Simulation summary

(112)-oriented Ti5GaSb2 surface (I4/mcm, No. 140); DFT-r2SCAN; WF 3.75 eV
(01-11)-oriented CoAuSn2 surface (P-3m1, No. 164), spin-restricted; RPBE; WF 4.30 eV
Ba4O3 (Pm-3m), (310) surface; DFT-r2SCAN; WF 2.20 eV
(101)-oriented SrPt2As2 surface (P2_1/c, No. 14); r2SCAN+rVV10; WF 4.10 eV
(171)-oriented Hf2CuSi4 surface (Cmcm, No. 63); DFT-r2SCAN; WF 4.45 eV
(0001)-oriented ScTiB4 surface (P6/mmm, No. 191); DFT-r2SCAN; WF 3.25 eV
YB4 (P4/mbm), (211) surface; DFT-r2SCAN; WF 4.28 eV [lab value: YB4 (phase not stated): work function 3.2 eV (1530 to 1890 K, Richardson value, powder cathode on Ta after conditioning, thermionic emission)]
(112)-oriented Hf4GaP surface (P4/mcc, No. 124); r2SCAN+rVV10; WF 3.71 eV
(210)-oriented CsCl-type HfRh surface; DFT-r2SCAN; WF 3.80 eV
(10-10)-oriented Mg2TiIr3 surface (P-3m1, No. 164); DFT-r2SCAN; WF 4.03 eV
(10-17)-oriented Rh2PtSn4 surface (R-3m, No. 166); DFT-r2SCAN; WF 4.48 eV
Ni2In3 (P-3m1), (0001) surface, no spin; DFT-r2SCAN; WF 4.28 eV
ScNbSi (P4/nmm), (001) surface; DFT-r2SCAN; WF 2.71 eV
(20-3)-oriented Pd5Ge surface (C2/m, No. 12); RPBE; WF 4.72 eV
(11-20)-oriented YGa2 surface (P6/mmm, No. 191); r2SCAN+rVV10; WF 4.34 eV
(01-12)-oriented Zr3O surface (R-3c, No. 167); r2SCAN+rVV10; WF 3.65 eV
(015)-oriented VMn2B4 surface (Immm, No. 71); DFT-r2SCAN; WF 4.56 eV
(100)-oriented Y3BBr3 surface (I4_132, No. 214); DFT-r2SCAN; WF 2.68 eV
La2C2F (C2/m), (001) surface; DFT-r2SCAN; WF 2.58 eV
ThNi5Si3 (Cmcm), (130) surface, no spin; DFT-r2SCAN; WF 4.11 eV
(10-10)-oriented Zr5CuPb3 surface (P6_3/mcm, No. 193); r2SCAN+rVV10; WF 4.36 eV
D019 Ti3Ga (P63/mmc), (10-10) surface; DFT-r2SCAN; WF 4.11 eV
(11-20)-oriented Co3Al4 surface (R-3m, No. 166); DFT-r2SCAN; WF 4.66 eV
(101)-oriented CaPtAl6 surface (P4/mmm, No. 123); DFT-r2SCAN; WF 3.70 eV
Y3IrO (Cmcm), (132) surface; r2SCAN+rVV10; WF 3.05 eV
Cr5Si3 (I4/mcm), (110) surface; DFT-r2SCAN; WF 4.86 eV
Ni4Au2Si7 (C2/m), (010) surface, no spin; DFT-r2SCAN; WF 4.92 eV
(10-12)-oriented CeIr3B2 surface (P6/mmm, No. 191); DFT-r2SCAN; WF 3.90 eV
(310)-oriented Sc3ZrN3 surface (I-43m, No. 217); DFT-r2SCAN; WF 2.67 eV
(001)-oriented ErZn12 surface (I4/mmm, No. 139); DFT-r2SCAN; WF 4.28 eV
Y2Nb2C3 (C2/m), (31-1) surface; DFT-r2SCAN; WF 3.34 eV
(111)-oriented Sc2RuRh surface (Fm-3m, No. 225); r2SCAN+rVV10; WF 3.80 eV